Calculated properties

We ran rev-vdW-DF2 on CH3CH2OH adsorbed on Ir(111) precovered with 1.9 (Cp) per nm² (1.61 nm² cell) (remark: this method missed its lab check on clean surfaces; the layer has a lower arrangement that the search missed; the clean surface's cell may differ in width; it binds differently on the clean surface) and found that its shift in adsorption energy vs. the clean surface (positive if weaker) is 0.11 eV.
We ran r2SCAN+rVV10 on W(CO)6 adsorbed on Ge(100)-(2×1), with one H on each dimer atom (coverage 0.78 per nm², intact) and found that its E_def,surf is 0.00 eV, its energy cost of distorting the adsorbate from its free geometry to its adsorbed geometry is 0.01 eV, its ΔE_int of the deformed adsorbate and slab is -0.47 eV and its nonlocal vdW term of the adsorption energy is -0.36 eV.
When Ag_i in zinc blende AlAs (at the global minimum of its migration energy profile) is calculated with DFT-HSE06 (remark: a rival form or path lies close; not checked against measurements), the elastic dipole P at charge +1, Fermi level at the valence band maximum, with Pij = P δij (positive for expansion of the host) is 6.4 eV.
When Zn_Si in 3C-SiC (space group F-43m) (total spin moment of 1 μB in the -1 charge state and 0 μB in the -2 charge state) is calculated with DFT-r2SCAN (remark: such energies were too low in their lab check), the photon energy of vertical emission on electron capture at charge -1, if radiative is 0.35 eV and the vertical photoionisation energy for hole release from charge state -1 is 1.37 eV.
When the band of the O-H stretch of weakly hydrogen-bonded OH bonded to Si (the lower in wavenumber of 2 such; one mode per cell) at the reacting site before the step O-H* + Si(nPr)Cl3 → O-Si(nPr)Cl2* + HCl on α-cristobalite SiO2(101) with a single-silanol density of 4.9 nm⁻² (1.6 nm² surface cell) is calculated with rev-vdW-DF2, the mean bond length ⟨r⟩ of the stretching bonds is 0.981 Å.
When Zn_Si near the a-SiO2/a-InGaZnO4 interface (model 2) (4-coordinated site (all O) in amorphous SiO2, 1.9 Å away from interface 2) is calculated with DFT-HSE06 (remark: one site in one model; includes a wider rearrangement of the stack; involves a charge at which the stack's own anions bond to each other; not converged with the cell's size; this method missed its lab check; includes rebonding), the ΔQ (0/-2) is 22.4 amu^½ Å.
When the band of the C-H stretch of CH3 bonded to Mo and Si (the highest in wavenumber of 3 such; 2 modes per cell) at the reacting site before the step F* + SiMe3* → SiMe3F (earlier: SiMe3F dissociates at its bond to F) on bare Mo(110) (1.1 nm² cell) is calculated with r2SCAN+rVV10 (remark: such values missed their lab check in r2SCAN+rVV10), the intensity-weighted average harmonic wavenumber is 3028 cm⁻¹, the anharmonic frequency (Morse estimate) is 2898 cm⁻¹ and the harmonic vibrational frequency upon H-to-D isotopic substitution is 2198 cm⁻¹.
When an O atom (bonded to 2 Si at 1.60 Å with an angle of 122°; 4.0 Å from the defect's centre; 2.6 Å into the amorphous SiO2 from the interface) at a Si dangling bond (backed by three Si, a centre of the Pb family) with N in place of the Si (charge 0; 1.2 Å into the Si0.75Ge0.25 from the interface) in a stack of SiO2 on Si0.75Ge0.25(110) strained to Si is calculated with r2SCAN ΔSCF on HSE06 geometries (remark: atoms' shifts narrowly missed their lab check; one small model of the interface), the O 1s CLS vs. mean BE inside defect-free a-SiO2 is -0.52 eV.
When B_Mg-Sc_Mg in MgO (space group Fm-3m) (charge -1, spin 1/2, about Cs symmetry, nucleus: Sc with 6 O at 2.05 to 2.41 Å and 1 B at 2.38 Å, part of the defect, 2.38 Å from the atom with the most spin) is calculated with DD-PBE0 on HSE06 geometries, the Voronoi atomic spin population ρ is 0.117 electrons.
We ran DFT-HSE06 on a Ge dangling bond (backed by two Si and one Ge) with added F near the interface of SiO2 on relaxed Si0.5Ge0.5(001) (1.4 Å into the Si0.5Ge0.5 from interface 1) (remark: one site in one model; the site was built around H, so may be tight; a lower structure may be missing; not checked against measurements) and found that its passivation reaction energy Er (products minus reactants) using F2 molecules as the reference, with the Fermi level halfway between the Si0.5Ge0.5 band edges is -3.74 eV and its passivation reaction energy (negative if exothermic) from HF, releasing 1/2 H2, Fermi level at mid-gap of Si0.5Ge0.5 is -0.83 eV.
When the reaction Si-H + HBr → Si-Br + H2 of one molecule with one Si-H bond in hydrogenated amorphous silicon carbonitride (SiCN:H) with 21% H (modelled as Si46N32C26H28) (at one 1.49 Å bond picked for a low transition state, with the attacked Si bonded to 1 H and 3 C, and the leaving H to 1 Si, before the molecule comes) is calculated with r2SCAN+rVV10 (remark: the glass is a bond-switching model), the Bader atomic charge Q of the attacked silicon centre is 2.72 e and the leaving H Bader charge is -0.67 e.
When Nb on Hf's site next to Si on Hf's site in monoclinic HfO2 (space group P21/c) (charge -1, spin 1, about C1 symmetry, nucleus: Nb with 7 O at 2.10 to 2.31 Å, part of the defect and with the most spin) is calculated with PBEsol on HSE06 geometries (remark: not checked against measurements), the ⁹³Nb quadrupolar coupling constant (CQ) is -57.4 MHz.
When HCOOH* → HCOO* + H* on Rh(111) precovered with 9.9 F/nm² (supercell area of 1.01 nm²) is calculated with rev-vdW-DF2 (remark: this method missed its lab check on clean surfaces' barriers; the barrier may be too high, as the path starts above the reactants' lowest state), the energy barrier for the surface reaction from the adsorbed initial state is 1.54 eV and the Ea of the reverse step, with the products adsorbed apart as the reference is 1.06 eV.
When a Zn atom (neighbours O at 1.87, 1.93 and 1.93 Å; nearest metal Ga at 3.13 Å; 2.02 Å from the defect) at an O vacancy with two H 2.4 and 2.7 Å away (charge +1; as H2; the missing O was bonded to 1 In, 1 Ga and 1 Zn; the metals nearest to the vacant site are Ga at 2.0 Å, Zn at 2.0 Å, In at 2.9 Å, Ga at 3.1 Å and Ga at 3.2 Å) in In-Ga-Zn oxide (amorphous, 1:2:1 metal atomic ratio) is calculated with HSE06 on r2SCAN geometries (remark: a learned potential made the glass; this form is never the stable one in HSE06), the atomic s spin population ρs in the PAW sphere is 0.019 electrons, the p-electron spin moment of the atom within its PAW sphere is 0.027 electrons and the d-projected spin population within the atomic PAW sphere is 0.010 electrons.
We ran DFT-PBEsol on planar-constrained hexagonal h-GaN with 8.33% of the cations replaced by Mg and 8.33% by Ti (epitaxial constraint: wurtzite-phase (0001), biaxial strain +2%, single quasirandom configuration, Ga40Mg4Ti4N48) (remark: not checked against measurements) and found that its film energy relative to the wurtzite-type film is 335.8 meV per formula unit.
When the reaction 1/2 N2(g) → N(surface) on initially clean InP(110) after adsorption of 2.7 N atoms per nm² (1.47 nm² supercell) is calculated with rev-vdW-DF2//r2SCAN+rVV10 (remark: r2SCAN+rVV10 missed its lab check on metals; a rebuilt layer, which a real surface needn't reach), the mean differential reaction energy over the range from zero to this coverage is 0.10 eV and the mean differential reaction energy over the coverage step from 1.4 per nm² to this coverage is -0.48 eV.